Calculated properties

Task: estimate the r2SCAN+rVV10 result for initially bare wurtzite ZnO(10-10) after substitution of 4.5 O/nm² by S (in-plane supercell area: 1.34 nm2) (remark: from a provisional projection).
Answer: average S–Zn ICOHP of added S bonded to 3 Zn -2.47 eV and ICOBI bond index of the S–Zn bonds, averaged over added S with Zn coordination number 3 0.41